Calculated properties

- m-ZrO2, Mg_Zr-Cl_O complex, charge -2, spin 1/2, on the O site with 3 Zr at a mean 2.09 Å, about C1 symmetry, nucleus: Zr with 7 O at 2.07 to 2.27 Å, 3.18 Å from the atom with the most spin: DD-PBE0 on HSE06 geometries (remark: not checked against measurements) ⁹¹Zr quadrupole coupling constant CQ -10.6 MHz
- ordered Hf0.5Zr0.5O2 (Pc, #7), Sc_Hf-La_Hf complex, polar orthorhombic phase, Hf and Zr in alternate (001) planes, charge -1, spin 1/2, about C1 symmetry, nucleus: Zr with 7 O at 2.03 to 2.30 Å, 3.96 Å from the atom with the most spin: DD-PBE0 on HSE06 geometries (remark: this charge is never the stable one) ⁹¹Zr quadrupole coupling constant CQ 23.8 MHz, Voronoi spin population of the atom 0.009 electrons